monoclinic VNi$_5$ [C2/m], ε_[001] = +1%, uniaxial
functional: DFT (PBEsol)
N(E) within ~0.2 eV of E$_F$: 1.037 states/eV per atom
total energy per atom referenced to zero strain: 0.866 meV/atom
σ$_{uniaxial}$ (tensile > 0): 2.549 GPa

tetragonal BeZnSi$_2$Sb$_4$ [I$\bar{4}$]
functional: r2SCAN meta-GGA
hole eff. mass (directional harmonic avg.): 0.154 m₀
G$_{VRH}$: 39.62 GPa
E$_{Hill}$: 97.31 GPa
second-order elastic constant C$_{11}$: 97.50 GPa
second-order elastic constant C$_{12}$: 40.53 GPa
second-order elastic constant C$_{13}$: 40.60 GPa

Mg2CuIn [Cmmm]
functional: WC
N(E) within ~0.2 eV of E$_F$: 0.292 states/eV per atom
average v$_F$: 10.06 10⁵ m/s

orthorhombic LaY$_2$Cd [Pmm2]
functional: HSE06 hybrid DFT
N(E) within ~0.2 eV of E$_F$: 0.898 states/eV per atom
average v$_F$: 2.636 10⁵ m/s

rhombohedral PtAu [R$\bar{3}$m]
functional: SG4
formation energy: 0.03 eV/atom

tetragonal TaVSi$_2$Sb$_2$ [P4mm]
functional: MS2
remark: doubtful: it includes the strain energy of another functional's geometry
formation energy: -0.30 eV/atom

SnWMoS6 [Cm], +2% uniaxial strain along [010], other dimensions held
functional: r²SCAN+D3(BJ)
softest optical mode frequency at q = 0 (negative if unstable): 43.48 cm⁻¹

trigonal In$_4$B$_2$As$_3$Sb$_3$ [P3m1]
functional: PET-OMat-S (machine-learned potential)
formation energy: 0.34 eV/atom